Compound  Symmetry  Case  Theory  Result
Lu6Zr13N20  R-3m  -  DFT (r2SCAN)  ΔH_f -1.9 eV atom⁻¹
La4IrCu2Si3HI  P3m1  -  DFT (r2SCAN)  ΔH_f -0.9 eV atom⁻¹
TaNb2Pb  P4/nmm  -  r²SCAN+rVV10  mass density 11.48 g/cc; crystal binding energy relative to isolated atoms 6.14 eV atom⁻¹; Fermi-level density of states 0.863 per eV per atom
NaCuTiO3  C2/m  (11-1) surface  DFT (r2SCAN)  valence band maximum below the vacuum level 5.0 eV
Li3Sb(OH)6Cl2  R-3m  -  DFT (r2SCAN)  mean atomic volume 11 Å³ per atom
RhCuAl2  Cmme  -  RPA on RPBE's orbitals, for r²SCAN's lowest face  RPA surface energy 1.88 J/m²
CuAl2AsSe2  I-4m2  -  hybrid DFT (HSE06)  calculated VBM–CBM gap 1.8 eV
CsNi32Al22Te2  P4/mmm  -  DFT (r2SCAN)  Wulff-shape surface energy Σγ_hkl A_hkl/ΣA_hkl 0.62 J/m²; area fraction of the dominant facet family in the Wulff shape 75 %; flatness of the Wulff construction 5.8; elongation of the equilibrium crystal shape 1; sphericity of the equilibrium crystal shape 0.56; formation energy at a particle size of 5 nm -0.466 eV atom⁻¹